Calculated properties

Gd5Pb3C in P-6c2
functional: PBE+U
computed gap between filled and empty bands at the mesh's k-points, which can be wider than the band gap (0 if under 0.1 eV): 0.00 eV